Simulation summary

With r2SCAN on HSE06 geometries, we obtain for a N–Ta defect pair (N_i–Ta_Hf) in m-HfO2 (charge +1, spin 1/2, about C1 symmetry, nucleus: Hf with 6 O at 2.03 to 2.24 Å and 1 N at 2.20 Å, 2.2 Å from the atom with the most spin) (remark: hardly checked against measurements for such a metal; this charge is never the stable one; the isotropic part lacks core polarization) an isotropic ¹⁷⁷Hf hyperfine coupling a of 4.86 MHz and an axial ¹⁷⁷Hf hyperfine coupling b (A∥ = a + 2b) of 1.28 MHz.

Calculations on F on O's site next to Ti on Hf's site in HfZrO4 (Pc) (polar orthorhombic phase, Hf and Zr in alternate (001) planes, charge +2, spin 1/2, on the O site with 1 Hf and 2 Zr at a mean 2.11 Å, about C1 symmetry, nucleus: Hf with 7 O at 2.11 to 2.22 Å, 2.16 Å from the atom with the most spin) with r2SCAN on HSE06 geometries (remark: hardly checked against measurements for such a metal; the isotropic part lacks core polarization) yield an isotropic ¹⁷⁷Hf hyperfine coupling a of -15.5 MHz and an axial ¹⁷⁷Hf hyperfine coupling b (A∥ = a + 2b) of -0.48 MHz.